Calculations on a-InGaZnO4:H_i (168-atom sample no. 4, Fermi level at the conduction band minimum, against ½H2) with HSE06 (relaxed in HSE06) (remark: a learned potential made the glass; the activation energy is too high, to judge by measurements; the highest saddle's energy is only estimated) yield a formation plus migration energy for long-range diffusion, from the lowest-energy site, charge state +1 of 0.43 eV.
Calculations on the reaction SiI4* → SiI3* + I* on Si-terminated tetragonal MoSi2(112) precovered with 7.3 Si per nm² (1.24 nm² cell) with RPBE//rev-vdW-DF2 (remark: not checked against measurements; the surface itself rearranges; the layer rearranges into a lower form than its reference; the search may have missed a lower arrangement of the layer) yield an energy of reaction with all species adsorbed separately of -1.16 eV.
With PBE0-D3(BJ)//ωB97X-D3(BJ), we obtain for gaseous SnCl3(OiPr) (name: trichloro(isopropoxo)tin) (remark: not checked against measurements) a VIE of 10.27 eV, an EA_vert of 0.94 eV, an adiabatic electron affinity of 2.26 eV and a vertical photodetachment energy of the anion of 3.51 eV.
With transition-state theory on rev-vdW-DF2 on r²SCAN+rVV10 geometries, we obtain for one triplet O2 molecule in non-crystalline SiC hydrogenated to 42 at.% H (cell formula Si40C44H60) (remark: not checked against measurements; the glass is a bond-switching model; the search can miss sites where the gas takes an electron or reacts; uncertain by an order of magnitude or more; a real film may be far more permeable; in some cells the gas is partly an ion, which semilocal DFT favours, or another electronic state may be lower) a log10 P (P in mol m⁻¹ s⁻¹ Pa⁻¹, dilute gas, 25 °C, median of 5 cells) of -41.3, a log10 P (P in mol m⁻¹ s⁻¹ Pa⁻¹, dilute gas, 200 °C, median of 5 cells) of -31.8 and a log10 P (P in mol m⁻¹ s⁻¹ Pa⁻¹, dilute gas, 400 °C, median of 5 cells) of -26.9.
Calculations on the N-for-O substitution in amorphous In-Ga oxide with 1 In to every 1 Ga (at an O site originally bonded to Ga at 1.89 Å, Ga at 1.92 Å, In at 2.16 Å, Ga at 2.20 Å) with HSE06 (relaxed in HSE06) (remark: a learned potential made the glass; not checked against measurements, and a related check on crystals missed; the RPA puts such levels lower in energy; one site in one model; includes a lasting rearrangement of the glass) yield a (+1/−1) level's depth below the conduction band minimum of 0.98 eV.
With r²SCAN with semicore states, we obtain for an O atom (bonded to 3 In and 1 Zn at 1.92 to 2.24 Å) in amorphous mixed oxide of indium, gallium and zinc in the atomic proportions 4:2:3 (defect-free, quenched sample 3) (remark: such values missed their lab check; a learned potential made the glass) a ¹⁷O quadrupole coupling C_Q (eQV_zz/h) of 2.72 MHz.
With r²SCAN, we obtain for the bcc Mo Σ3(110) twist GB with H solute (interstitial, 1.19 solute atoms per nm²) a smallest distance between an hydrogen atom and any molybdenum atom of 1.95 Å, a Q_Bader of solute H of -0.49 e and a solute-induced expansion normal to the boundary (relative to the clean boundary) of 0.02 Å.
With harmonic transition-state theory on RPBE//rev-vdW-DF2, we obtain for chain-C6(ad) → CCCCC(ad) + C(ad) on ruthenium (0001) (chain-C6: a chain of bare carbon atoms) a log10 of the forward rate coefficient in s⁻¹ at 200 °C of 1.5, a log10 of the forward rate coefficient in s⁻¹ at 300 °C of 3.4, a log10 of the forward rate coefficient in s⁻¹ at 400 °C of 4.7 and a log10 k_b (s⁻¹ per site, unit coverages) at 300 °C of -0.8.
With HSE06, we obtain for an O vacancy in amorphous In-Zn oxide (In:Zn = 2:1) (remark: a learned potential made the glass; probably too shallow; leaves out levels buried in the valence band; some of its traps are shallow in r2SCAN, and may ionise in a larger cell) a SD over sites of the filled KS defect level, q = 0 of 0.33 eV.
Calculations on an In atom (bonded to 5 O; 2.98 Å from the defect) at an O vacancy (charge +2; the missing O was bonded to 2 In and 2 Ga; nearest metals In at 2.2 Å, Ga at 2.2 Å, Ga at 2.3 Å, In at 2.4 Å and In at 3.0 Å) in amorphous mixed oxide of indium, gallium and zinc in the atomic proportions 3:2:1 with r²SCAN (remark: not checked against measurements; a learned potential made the glass; includes a lasting rearrangement of the glass; without the cell's charged background, about 0.2 eV higher per unit of positive charge; with the core hole its sign may differ) yield an In 1s XPS binding energy shift (initial-state approximation) referenced to the mean of all In sites in the defect-free film of 0.02 eV and a ΔE_B(In 1s, initial state) with respect to the same site in the defect-free cell of -0.28 eV.
With r²SCAN+rVV10, we obtain for a co-substituted Mg/Hf pair on two Al sites at the 180° ferroelectric domain wall parallel to (11-20) in wurtzite AlN (the armchair inversion boundary, charge 0, defect at (0.333, 0.667, 0) and (-0.333, 0.333, -0.5) of the non-polar parent's cell, one defect per 107 Å² of wall) (remark: not checked against measurements) a defect-to-DW binding energy (positive means attraction) of 0.019 eV and an abs(E_domain 1 − E_domain 2) of the defect of 0.064 eV.
Calculations on As on Si's site next to a vacancy of C in 4H-SiC (P63mc) (on the hexagonal site of C and the hexagonal site of Si, net spin 1 μB at charge +2 and 0 μB at charge +1) with DD-r²SCAN (remark: such values missed their lab check) yield an emission bandwidth at 0 K for electron capture by a center of charge +2 of 0.36 eV and a photoluminescence linewidth at 0 K for recombination of a valence-band hole with the defect in charge state +1 of 0.37 eV.
With LDA, we obtain for monoclinic P21/c Hf0.25Zr0.75O2 with uncompensated V_O on 3.12% of the O sites (stress-free, one quasi-random Zr24Hf8O62 cell) (remark: not checked against measurements) a relative energy with respect to the ferroelectric Pca2_1 phase of -33.4 meV per formula unit.
Calculations on polar orthorhombic (Pca21) HfO2 with Ca on 3.12% of the cation sites and compensating vacancies on 1.56% of the O sites ((001) film at -1% biaxial strain, one quasi-random Hf31CaO63 cell) with GGA-PBEsol (remark: not checked against measurements) yield a unit-cell parameter a of 5.180 Å, a cell length b of 4.971 Å and a c-axis lattice parameter of 5.096 Å.
With LC-ωPBE-D3(BJ)/SMD//B3LYP-D4 with no outer waters, we obtain for the aqueous conversion of [Ta(C2H3O2)2(OH)3] (distorted pentagonal bipyramidal, singlet, ligand bound by 4 carboxyl O) to [Ta(C2H3O2)(C2H4O2)(OH)4] (octahedral, singlet, ligand bound by 2 carboxyl O, protonated at carboxyl O) (balanced by liquid water; ligand, in any protonation state: acetate) (remark: not checked against measurements) a standard-state Gibbs free energy change (25 °C) of 16.6 kJ mol⁻¹.
With LAK on r²SCAN geometries, we obtain for an O atom (bonded to 2 In and 1 Zn; 3.68 Å from the defect) at an O vacancy holding two H (charge +2; as one H on metal and a hydroxyl; the missing O was bonded to 2 In and 1 Ga; nearest metals Ga at 1.7 Å, In at 2.1 Å, Zn at 3.2 Å, In at 3.3 Å and Zn at 3.4 Å) in amorphous mixed oxide of indium, gallium and zinc in the atomic proportions 5:1:6 (remark: such values missed their lab check; a learned potential made the glass) a ¹⁷O quadrupole coupling C_Q (eQV_zz/h) of 4.17 MHz.
Calculations on InGaZnO4 (R3m) with Sn on 25% of the In sites (3.1×10²¹ cm⁻³) (crystal with Ga and Zn in separate layers, periodic array of neutral dopants, at the undoped r2SCAN lattice, no spin-orbit coupling) with TASK on r²SCAN geometries (remark: not checked against measurements) yield a number of free electrons per dopant atom of 1.
Calculations on tetragonal (P42/nmc) ZrO2 with Ga on 6.25% of the cation sites and Ta on 6.25% of the cation sites (stress-free, one quasi-random Zr28Ga2Ta2O64 cell) with r²SCAN (remark: not checked against measurements) yield a min(a_pc, b_pc, c_pc) of 5.073 Å, an intermediate edge length of the pseudocubic cell of 5.078 Å and a longest edge of the pseudocubic cell of 5.266 Å.
With HSE06 on r²SCAN geometries, we obtain for an H atom (neighbours Zn at 1.64 Å (which has 3 O), In at 1.89 Å (5 O); nearest O at 2.59 and 2.64 Å) at an O vacancy holding one H (charge -1; as H on metal; the missing O was bonded to 2 In and 2 Zn; nearest metals Zn at 1.8 Å, In at 2.0 Å, In at 2.3 Å, Zn at 2.4 Å and Zn at 3.3 Å) in amorphous InZnO_x (In/Zn = 1/3) (remark: such values missed their lab check, which had only other elements; a learned potential made the glass; it may ionize in a larger cell; metals trap two of the electrons, and in HSE06 such forms are almost never as stable as charge +1) a ²H quadrupole coupling C_Q (eQV_zz/h) of 0.078 MHz and an EFG asymmetry parameter η of 0.18.
With HISS, we obtain for a Ru-for-Hf substitution (RuHf) in baddeleyite-type HfO2 (net spin 2 μB at charge 0 and 1 μB at charge -1) (remark: such values missed their lab check) an E(q = 0, R_eq of q = -1) − E(q = 0, R_eq of q = 0) of 0.91 eV, a mean number of phonons emitted (Huang–Rhys factor) on relaxing in charge state 0 from the charge -1 geometry of 16, a ħΩ (charge 0, 0/-1 configuration coordinate) of 50 meV, an E(q = -1, R_eq of q = 0) − E(q = -1, R_eq of q = -1) of 0.93 eV, a mean number of phonons emitted (Huang–Rhys factor) on relaxing in charge state -1 from the charge 0 geometry of 17 and a ħΩ (charge -1, 0/-1 configuration coordinate) of 50 meV.
Calculations on rs-Al0.75Sc0.25N doped with 4.17 cation% Zn and 4.17 anion% O (stress-free, one quasi-random Al34Sc12Zn2N46O2 cell) with LDA (remark: the same calculation in r2SCAN+rVV10 missed its lab check) yield an energy relative to the wurtzite phase of 78.2 meV per formula unit.
With PBE0-D3(BJ)//ωB97X-D3(BJ), we obtain for the gas-phase electron-impact dissociative ionization Ir(PF3)2 + e⁻ → PF3⁺ + Ir(PF3) + 2e⁻ (remark: not checked against measurements) a 0 K thermochemical threshold energy of 12.83 eV.
Calculations on the etch step (*N)2(*NH)SiH + HF(g) → (*N)2SiHF···*NH2 (HF adding across the Si-N back bond (to *NH)) on β-Si3N4(0001) slab capped with 6.0 NH2/nm² and 6.0 NH/nm² (1.50 nm² cell) with HSE06-D3(BJ)//r²SCAN+rVV10 yield a calculated pre-reaction bandgap of the thin slab with surface states of 4.23 eV, a slab HOMO energy vs. vacuum before the reaction step of -4.96 eV, an E_LUMO − E_vac of the slab before reaction of -0.73 eV, a calculated band gap of the thin slab at the transition state, including surface states of 4.65 eV and a calculated E_g of the thin slab with adsorbed products, surface states included of 4.39 eV.
Calculations on the gas-phase reaction BH2Et → BH2 + Et with a collision-limit estimate on PBE0-D3(BJ) (remark: not checked against measurements) yield a log10 of the upper limit to the high-pressure-limit rate constant (s⁻¹) at 200 °C of -27.2, a log10 of the upper limit to the high-pressure-limit rate constant (s⁻¹) at 300 °C of -19.1 and a log10 of the upper limit to the high-pressure-limit rate constant (s⁻¹) at 400 °C of -13.5.